ordered Sc0.5In0.5N [R-3m] / DFT-HSE06 / calculated direct band gap: 3.642 eV
As4 Be1 Ge2 Mg1 [I-4], in the MgBeGe2P4 lattice / DFT-r2SCAN / calculated direct band gap: 1.249 eV
SnBr2I2 [C2/c], at 4.5 GPa / r²SCAN+D3(BJ) / calculated direct band gap: 2.045 eV
Ge5 S1 Se2 Te2 [R3m] / optB86b-vdW / calculated direct band gap: 0.391 eV